Simulation summary

scheelite-type sodium pertechnetate (space group I41/a, #88) was studied in DFT (r2SCAN), where its absolute value of eQV_zz/h at the technetium nucleus equals 9.34 MHz, its maximum technetium nuclear quadrupole resonance (NQR) frequency equals 1.56 MHz, its main component Vzz of the EFG tensor at O equals 4.03 ×10²¹ V/m², its O-site field-gradient asymmetry parameter equals 0.26, its absolute value of eQV_zz/h at the oxygen nucleus equals 2.49 MHz and its maximum oxygen nuclear quadrupole resonance (NQR) frequency equals 0.738 MHz.
Within r2SCAN+rVV10, Al(OH)2I·2H2O (space group C2/c) is found to have an absolute value of eQV_zz/h at the iodine nucleus of 89.2 MHz and a maximum iodine nuclear quadrupole resonance (NQR) frequency of 25.0 MHz.
monoclinic Sn2Ni2Ca (space group C2/m, #12) was studied in DFT (r2SCAN), where its absolute value of eQV_zz/h at the nickel nucleus equals 7.99 MHz, its maximum nickel nuclear quadrupole resonance (NQR) frequency equals 4.13 MHz, its main component Vzz of the EFG tensor at Sn equals 17.9 ×10²¹ V/m² and its Sn-site field-gradient asymmetry parameter equals 0.56.
trigonal WNaKF6 (space group P-31c, #163) was studied in r2SCAN+U, where its absolute value of eQV_zz/h at the sodium nucleus equals 0.971 MHz, its maximum sodium nuclear quadrupole resonance (NQR) frequency equals 0.486 MHz, its main component Vzz of the EFG tensor at W equals 39.7 ×10²¹ V/m², its W-site field-gradient asymmetry parameter equals 0.00, its main component Vzz of the EFG tensor at F equals 7.95 ×10²¹ V/m² and its F-site field-gradient asymmetry parameter equals 0.43.
Within DFT (r2SCAN), triclinic AuGdLa2O6 (space group P-1, #2) is found to have an absolute value of eQV_zz/h at the gadolinium nucleus of 874 MHz and a maximum gadolinium nuclear quadrupole resonance (NQR) frequency of 440 MHz.
Within DFT (r2SCAN), monoclinic TcTiLi4O6 (space group C2, #5) is found to have an absolute value of eQV_zz/h at the technetium nucleus of 3.10 MHz and a maximum technetium nuclear quadrupole resonance (NQR) frequency of 0.516 MHz.
C15H15NO (space group P21) was studied in r2SCAN+rVV10, where its absolute value of eQV_zz/h at the nitrogen nucleus equals 3.33 MHz and its maximum nitrogen nuclear quadrupole resonance (NQR) frequency equals 3.15 MHz.
trigonal GaNiIO6 (space group P-31c, #163) was studied in DFT (r2SCAN), where its absolute value of eQV_zz/h at the gallium nucleus equals 11.5 MHz, its maximum gallium nuclear quadrupole resonance (NQR) frequency equals 5.76 MHz, its main component Vzz of the EFG tensor at I equals 2.07 ×10²¹ V/m², its I-site field-gradient asymmetry parameter equals 0.00, its absolute value of eQV_zz/h at the iodine nucleus equals 34.5 MHz and its maximum iodine nuclear quadrupole resonance (NQR) frequency equals 10.3 MHz.
Within DFT (r2SCAN), tetragonal ZnCoZr6 (space group I4/mmm, #139) is found to have an absolute value of eQV_zz/h at the zinc nucleus of 4.78 MHz and a maximum zinc nuclear quadrupole resonance (NQR) frequency of 1.43 MHz.
Within DFT (r2SCAN), monoclinic Ru2Ba2P2N (space group C2/m, #12) is found to have an absolute value of eQV_zz/h at the ruthenium nucleus of 25.0 MHz, a maximum ruthenium nuclear quadrupole resonance (NQR) frequency of 7.14 MHz, a main component Vzz of the EFG tensor at P of -2.99 ×10²¹ V/m², a P-site field-gradient asymmetry parameter of 0.32, a main component Vzz of the EFG tensor at N of 1.67 ×10²¹ V/m² and a N-site field-gradient asymmetry parameter of 0.53.
tetragonal GaRuMg2Sr (space group P4/mmm, #123) was studied in DFT (r2SCAN), where its absolute value of eQV_zz/h at the magnesium nucleus equals 16.3 MHz, its maximum magnesium nuclear quadrupole resonance (NQR) frequency equals 4.84 MHz, its main component Vzz of the EFG tensor at Ru equals -5.83 ×10²¹ V/m², its Ru-site field-gradient asymmetry parameter equals 0.00, its absolute value of eQV_zz/h at the ruthenium nucleus equals 64.8 MHz and its maximum ruthenium nuclear quadrupole resonance (NQR) frequency equals 19.4 MHz.
Within r2SCAN+rVV10, rhombohedral MgAg2SrCl6 (space group R3, #146) is found to have an absolute value of eQV_zz/h at the magnesium nucleus of 0.041 MHz and a maximum magnesium nuclear quadrupole resonance (NQR) frequency of 0.012 MHz.
Within DFT (r2SCAN), orthorhombic BiRhY (space group Pnma, #62) is found to have an absolute value of eQV_zz/h at the bismuth nucleus of 209 MHz and a maximum bismuth nuclear quadrupole resonance (NQR) frequency of 34.7 MHz.
orthorhombic Pd3K2S4 (space group Fddd, #70) was studied in DFT (r2SCAN), where its absolute value of eQV_zz/h at the sulfur nucleus equals 2.98 MHz and its maximum sulfur nuclear quadrupole resonance (NQR) frequency equals 1.67 MHz.
La2AlGe (space group Amm2) was studied in DFT (r2SCAN), where its absolute value of eQV_zz/h at the germanium nucleus equals 18.0 MHz and its maximum germanium nuclear quadrupole resonance (NQR) frequency equals 2.92 MHz.
monoclinic CrSbO5 (space group C2/c, #15) was studied in r2SCAN+U, where its absolute value of eQV_zz/h at the antimony nucleus equals 176 MHz and its maximum antimony nuclear quadrupole resonance (NQR) frequency equals 51.3 MHz.
Within DFT (r2SCAN), monoclinic GaSr8Ge2 (space group C2/m, #12) is found to have an absolute value of eQV_zz/h at the germanium nucleus of 8.95 MHz and a maximum germanium nuclear quadrupole resonance (NQR) frequency of 1.45 MHz.
tetragonal GaZnNb4 (space group P4/mcc, #124) was studied in DFT (r2SCAN), where its absolute value of eQV_zz/h at the zinc nucleus equals 6.13 MHz, its maximum zinc nuclear quadrupole resonance (NQR) frequency equals 1.84 MHz, its main component Vzz of the EFG tensor at Ga equals 6.49 ×10²¹ V/m², its Ga-site field-gradient asymmetry parameter equals 0.00, its absolute value of eQV_zz/h at the gallium nucleus equals 26.8 MHz and its maximum gallium nuclear quadrupole resonance (NQR) frequency equals 13.4 MHz.
HfVF6 (space group C2/m) was studied in r2SCAN+U, where its absolute value of eQV_zz/h at the vanadium nucleus equals 0.019 MHz and its maximum vanadium nuclear quadrupole resonance (NQR) frequency equals 0.004 MHz.
Within DFT (r2SCAN), orthorhombic CrZrGe (space group Pnma, #62) is found to have an absolute value of eQV_zz/h at the chromium nucleus of 1.54 MHz, a maximum chromium nuclear quadrupole resonance (NQR) frequency of 0.845 MHz, a main component Vzz of the EFG tensor at Ge of 2.16 ×10²¹ V/m², a Ge-site field-gradient asymmetry parameter of 0.58, an absolute value of eQV_zz/h at the germanium nucleus of 10.2 MHz and a maximum germanium nuclear quadrupole resonance (NQR) frequency of 1.66 MHz.
orthorhombic PuCuSrS3 (space group Cmcm, #63) was studied in DFT (r2SCAN), where its absolute value of eQV_zz/h at the copper nucleus equals 7.35 MHz and its maximum copper nuclear quadrupole resonance (NQR) frequency equals 3.97 MHz.
Within DFT (r2SCAN), trigonal Mn2EuP2 (space group P-3m1, #164) is found to have an absolute value of eQV_zz/h at the manganese nucleus of 13.1 MHz, a maximum manganese nuclear quadrupole resonance (NQR) frequency of 3.93 MHz, a main component Vzz of the EFG tensor at P of -1.11 ×10²¹ V/m² and a P-site field-gradient asymmetry parameter of 0.00.
Within DFT (r2SCAN), tetragonal AlCo4Fe3 (space group P4/mmm, #123) is found to have an absolute value of eQV_zz/h at the aluminum nucleus of 0.205 MHz and a maximum aluminum nuclear quadrupole resonance (NQR) frequency of 0.062 MHz.
Within DFT (r2SCAN), Li2ZrGeS4 (space group P2/m) is found to have an absolute value of eQV_zz/h at the germanium nucleus of 7.84 MHz and a maximum germanium nuclear quadrupole resonance (NQR) frequency of 1.30 MHz.